Ba2 Ca1 O6 Te1 (space group Fm-3m, cubic), Te vacancy defect (VTe) by hybrid DFT (HSE06) → trap level Et − Ev (4+/3+) 0.17 eV, trap depth Ec − Et (4+/3+) 5.06 eV
Ba2 O6 Sn1 Ti1 (space group Fm-3m, cubic), Ti antisite on the Sn site (TiSn) by r2SCAN with HSE06 band edges (remark: further charges may be stable) → trap level Et − Ev (2+/0) 0.71 eV
BaAl(BO3)F2 (space group P-62c), Ba vacancy by hybrid DFT (HSE06) (remark: further charges may be stable) → trap level Et − Ev (2+/+) 0.04 eV
pseudowollastonite-type barium germanate, interstitial Ge (Ge_i) by r2SCAN with HSE06 band edges (remark: further charges may be stable) → trap level Et − Ev (0/3−) 4.71 eV, trap depth Ec − Et (0/3−) 0.70 eV
α-iron tetraphosphide, Si-on-P substitution (SiP), crystallographic site 4e, x/a = 0.49, y/b = 0.22, z/c = 0.97 by hybrid DFT (HSE06) → trap level Et − Ev (0/−) 0.78 eV, trap depth Ec − Et (0/−) 1.27 eV
wurtsalt ZnZrN2 (space group P3m1, trigonal), Zr vacancy defect (VZr) by r2SCAN with HSE06 band edges (remark: further charges may be stable) → trap level Et − Ev (4+/2+) 0.45 eV, trap depth Ec − Et (4+/2+) 2.76 eV
lanthanum diarsenide (LaAs2) (space group P21/c, monoclinic), Si-on-As substitution (SiAs), crystallographic site 4e, x/a = 0.28, y/b = 0.62, z/c = 0.45 by DD-RSH-CAM → trap level Et − Ev (0/−) 0.11 eV, trap depth Ec − Et (0/−) 0.14 eV
Al2 Ga1 N3 (space group Cm, monoclinic), interstitial N (N_i) by r2SCAN with HSE06 band edges (remark: further charges may be stable) → trap level Et − Ev (3+/2+) 0.47 eV, trap level Et − Ev (2+/+) 0.63 eV
Ba2 Cd2 Cu2 S5 (space group C2/m, monoclinic), N-on-S substitution (NS), Wyckoff 4i, at 0.13 0 0.44 in direct coordinates by DD-RSH-CAM → trap level Et − Ev (0/−) 1.41 eV, trap depth Ec − Et (0/−) 1.35 eV
orthorhombic dicalcium germanide, interstitial Ge (Ge_i) by DD-RSH-CAM → trap level Et − Ev (+/0) 0.26 eV, trap depth Ec − Et (+/0) 0.42 eV, trap level Et − Ev (0/−) 0.36 eV, trap depth Ec − Et (0/−) 0.33 eV, trap level Et − Ev (−/2−) 0.56 eV, trap depth Ec − Et (−/2−) 0.13 eV
Zr3SiO8 (space group I-42m), Nb on Zr's site, site 4d at 0 0.5 0.25 by r2SCAN with HSE06 band edges → trap level Et − Ev (+/0) 4.06 eV, trap depth Ec − Et (+/0) 1.59 eV, trap depth Ec − Et (0/−) 1.08 eV
alpha-quartz SiO2 (space group P3221), Al on Si's site next to C on O's site by PBE0 (remark: Al_Si–C_O(+3) may not be converged) → trap level Et − Ev (3+/+) 2.45 eV
α-silver gallium oxide (space group R-3m, rhombohedral), interstitial Ga (Ga_i) by r2SCAN with HSE06 band edges (remark: further charges may be stable) → trap level Et − Ev (3+/2+) 0.36 eV
y-yttrium pyrosilicate, interstitial O (O_i) by r2SCAN with HSE06 band edges → trap level Et − Ev (2+/+) 0.16 eV
Ge1 O14 Ti3 Y4 (space group R-3m, rhombohedral), Ti vacancy defect (VTi) by hybrid DFT (HSE06) → trap level Et − Ev (4+/3+) 0.79 eV
Al3 N4 Sc1 (space group Cm, monoclinic), interstitial N (N_i) by r2SCAN with HSE06 band edges → trap level Et − Ev (3+/2+) 0.41 eV
barium pentatitanate (BaTi5O11) (space group P21/c, monoclinic), Mn-on-Ti substitution (MnTi), crystallographic site 4e, x/a = 0.49, y/b = 0.17, z/c = 0.07 by hybrid DFT (HSE06) (remark: further charges may be stable) → trap level Et − Ev (2+/+) 0.42 eV, trap depth Ec − Et (2+/+) 3.95 eV, trap level Et − Ev (+/0) 0.78 eV, trap depth Ec − Et (+/0) 3.59 eV, trap level Et − Ev (0/−) 2.54 eV, trap depth Ec − Et (0/−) 1.83 eV
V2O5 (space group Cc), Mn on V's site, site 4a at 0 0.13 0 by r2SCAN with HSE06 band edges → trap level Et − Ev (2+/+) 1.59 eV, trap depth Ec − Et (2+/+) 1.39 eV, trap level Et − Ev (+/0) 1.75 eV, trap depth Ec − Et (+/0) 1.23 eV, trap level Et − Ev (0/−) 2.41 eV, trap depth Ec − Et (0/−) 0.56 eV
wurtzite-stannite CCdTS, Cu antisite on the Sn site (CuSn) by hybrid DFT (HSE06) → trap level Et − Ev (−/2−) 0.84 eV, trap depth Ec − Et (−/2−) 0.29 eV
Bi1 In1 Se3 (space group R3m, rhombohedral), Sn-on-In substitution (SnIn) by hybrid DFT (HSE06) (remark: further charges may be stable) → trap level Et − Ev (+/−) 0.82 eV, trap depth Ec − Et (+/−) 0.40 eV
Bi2 O6 Se1 (space group Ccce, orthorhombic), Bi vacancy defect (VBi) by r2SCAN with HSE06 band edges (remark: further charges may be stable) → trap level Et − Ev (2+/+) 0.58 eV
HZO (HfZrO4) (space group P21, monoclinic), Zr vacancy defect (VZr) by r2SCAN with HSE06 band edges → trap level Et − Ev (+/0) 1.06 eV, trap depth Ec − Et (+/0) 4.65 eV, trap level Et − Ev (0/−) 1.36 eV, trap depth Ec − Et (0/−) 4.34 eV, trap level Et − Ev (−/2−) 1.71 eV, trap depth Ec − Et (−/2−) 4.00 eV
chalcopyrite AgGaS2 (space group I-42d), interstitial Ga by hybrid DFT (HSE06) → trap level Et − Ev (3+/+) 0.92 eV, trap depth Ec − Et (3+/+) 1.36 eV
Ba1 Cu1 Se1 Te2 Y1 (space group Cmcm, orthorhombic), Se vacancy defect (VSe) by DD-RSH-CAM (remark: further charges may be stable) → trap level Et − Ev (2+/0) 0.91 eV, trap depth Ec − Et (2+/0) 0.58 eV
CuAu-ordered GaAlAs2 (space group P-4m2), interstitial Al by r2SCAN with HSE06 band edges (remark: further charges may be stable) → trap level Et − Ev (3+/+) 0.29 eV, trap depth Ec − Et (3+/+) 1.56 eV
chalcopyrite magnesium silicon phosphide, interstitial Si (Si_i) by hybrid DFT (HSE06) (remark: further charges may be stable) → trap level Et − Ev (4+/2+) 0.40 eV, trap depth Ec − Et (4+/2+) 1.60 eV
tetragonal perovskite BTO, S-on-O substitution (SO), site 1b, x/a = 0.5, y/b = 0.5, z/c = 0.04 by r2SCAN with HSE06 band edges (remark: By its imaginary polar vibration the perfect crystal would distort at 0 K, and these numbers are for the undistorted form) → trap level Et − Ev (3+/2+) 0.70 eV, trap depth Ec − Et (3+/2+) 2.61 eV
As3 Ge2 Si1 (space group C2/m, monoclinic), H interstitial (H_i) by hybrid DFT (HSE06) → trap level Et − Ev (+/−) 0.67 eV, trap depth Ec − Et (+/−) 0.43 eV
Be1 Ge1 P2 (space group I-42d, tetragonal), interstitial Ge (Ge_i) by hybrid DFT (HSE06) (remark: further charges may be stable) → trap level Et − Ev (3+/2+) 0.33 eV, trap depth Ec − Et (3+/2+) 1.29 eV, trap level Et − Ev (2+/0) 0.82 eV, trap depth Ec − Et (2+/0) 0.79 eV
Al8 As7 Sb1 (space group F-43m, cubic), As vacancy defect (VAs), on the 24g position, fractional coordinates 0.5, 0.25, 0.25 by DD-RSH-CAM (remark: further charges may be stable) → trap level Et − Ev (+/−) 1.13 eV, trap depth Ec − Et (+/−) 0.67 eV
Al3 In1 Sb4 (space group P-43m, cubic), Sb vacancy defect (VSb) by DD-RSH-CAM (remark: further charges may be stable) → trap level Et − Ev (+/−) 0.66 eV, trap depth Ec − Et (+/−) 0.88 eV, trap level Et − Ev (−/3−) 1.43 eV, trap depth Ec − Et (−/3−) 0.11 eV
Li1 O2 Rb5 Te1 (space group P4/mmm, tetragonal), F-on-O substitution (FO) by r2SCAN+rVV10 with HSE06 band edges (remark: further charges may be stable) → trap level Et − Ev (+/0) 1.85 eV